crystal  case  theory  remark  result
Si(111), with one F on each top Si atom  etch step (*Si)2SiF2 + H2O(g) → (*Si)SiF2(OH) + *SiH (H2O breaking the Si-Si back bond; once the site has reacted with 1 F2), 1.15 nm² cell  HSE06-D3(BJ)//r2SCAN+rVV10  r2SCAN+rVV10 missed its lab check on barriers; a higher saddle may lie on the way; an adsorbed atom starts beneath the surface; the saddle covers only a later part of the step  barrier height ΔE‡ above the adsorbed pre-reaction complex 0.89 eV; transition-state energy minus the sum of the isolated reactant energies 0.61 eV; overall barrier height (largest energy of any state relative to any preceding state) 0.89 eV
α-cristobalite SiO2(101) terminated by 4.9 non-geminal single silanol groups per nm²  reaction O-TaCl4* + AlMe3 → O-TaMeCl3* + AlMe2Cl (ligand swap with a co-reactant; following O-H* + TaCl5 → O-TaCl4* + HCl; the grafted Ta is bonded to one O and one OH of the surface), 1.63 nm² slab cell  r2SCAN+rVV10  not checked against measurements  ΔE‡ (from the adsorbed state) 0.26 eV; ΔE‡ measured from the infinitely separated reactants -0.76 eV; reverse barrier from the adsorbed products 0.77 eV; overall activation energy, largest rise from any state to a later one, with desorption included 1.41 eV